DFT results

NbVRh6 (space group P4/mmm); DFT-r2SCAN; Im ε$_{inter}$ at ħω = 0.5 eV: 26; Im ε$_{inter}$ at ħω = 0.75 eV: 49; Im ε$_{inter}$ at ħω = 1 eV: 65; Im ε$_{inter}$ at ħω = 1.25 eV: 64; Im ε$_{inter}$ at ħω = 1.5 eV: 64; Im ε$_{inter}$ at ħω = 2 eV: 53
La$_8$Rh$_3$IrAu$_4$ (space group R$\bar{3}$m); DFT-r2SCAN; Im ε$_{inter}$ at ħω = 0.5 eV: 51; Im ε$_{inter}$ at ħω = 0.75 eV: 19; Im ε$_{inter}$ at ħω = 1 eV: 18; Im ε$_{inter}$ at ħω = 1.25 eV: 25; Im ε$_{inter}$ at ħω = 1.5 eV: 29; Im ε$_{inter}$ at ħω = 2 eV: 18
Mg$_4$In$_3$Al (space group P4/mmm); DFT-r2SCAN; Im ε$_{inter}$ at ħω = 0.5 eV: 120; Im ε$_{inter}$ at ħω = 0.75 eV: 63; Im ε$_{inter}$ at ħω = 1 eV: 22; Im ε$_{inter}$ at ħω = 1.25 eV: 11; Im ε$_{inter}$ at ħω = 1.5 eV: 7.0; Im ε$_{inter}$ at ħω = 2 eV: 26
CaThRh$_4$ (space group F$\bar{4}$3m); DFT-r2SCAN; Im ε$_{inter}$ at ħω = 3 eV: 14; Im ε$_{inter}$ at ħω = 5 eV: 10